{"compound": "cubic indium phosphide", "space_group": "F-43m, no. 216", "system": "O-for-P substitution (O_P), charge -1, defect conc. 1E20 cm-3, w/o free-carrier scattering", "method": "r²SCAN + T-matrix and Boltzmann transport", "remark": "this method missed its lab check on dopants that give free carriers", "phonon thermal conductivity at room temperature with the defect's mass mismatch but unchanged force constants [W/mK]": 61.8}
{"compound": "4H-silicon carbide", "system": "Hf-for-C substitution (Hf_C), 4H phase, off-center Hf_C(h) in the +2 charge state, akin to a vacancy-interstitial complex, without electron-phonon scattering, orientationally averaged", "method": "HSE06 (partly with r²SCAN force constants) + T-matrix and Boltzmann transport", "remark": "the same calculation in r2SCAN missed its lab check on dopants that give free carriers; the defect's scattering is probably a little low; rough, as it's largely extrapolated to long waves; from a small supercell, whose images affect the defect strongly", "phonon thermal conductivity at room temperature and a defect density of 1 × 10²¹ cm⁻³ [W/mK]": 30.0}
{"compound": "rutile tin dioxide", "system": "Fe-for-Sn substitution (Fe_Sn), charge state +1, 3 unpaired electrons, free-carrier scattering neglected, directionally averaged", "method": "PBEsol (partly with r²SCAN force constants) + T-matrix and Boltzmann transport", "remark": "the same calculation in r2SCAN missed its lab check on dopants that give free carriers; the defect's scattering is probably a little low; leaves out scattering by the defect's spin or reorientation; the change in the bonds probably reaches beyond the atoms calculated; sensitive to a small gap between the defect's levels", "300 K lattice thermal conductivity at a defect density of 1E17 cm-3 [W/mK]": 38.4, "phonon thermal conductivity at room temperature and a defect density of 1 × 10¹⁸ cm⁻³ [W/mK]": 38.3, "phonon thermal conductivity at room temperature and a defect density of 1 × 10¹⁹ cm⁻³ [W/mK]": 37.3, "κL at room temperature with 1 × 10²⁰ defects/cm³ [W/mK]": 30.6, "phonon thermal conductivity at room temperature and a defect density of 1 × 10²¹ cm⁻³ [W/mK]": 16.4}
{"compound": "monoclinic ZrO2", "space_group": "P21/c", "system": "In on Zr's site, charge -1, no free-carrier scattering, 1e20 defects/cm³, axes a < b < c", "method": "HSE06 (partly with r²SCAN force constants) + T-matrix and Boltzmann transport", "remark": "the same calculation in r2SCAN missed its lab check on dopants that give free carriers; the defect's scattering is probably a little low; the host's anharmonic force constants fit less well than usual", "a-axis phonon thermal conductivity at room temperature [W/mK]": 10.1, "phonon thermal conductivity in the b direction at room temperature [W/mK]": 12.0, "lattice contribution to the thermal conductivity normal to both the a and b axes at room temperature [W/mK]": 8.95}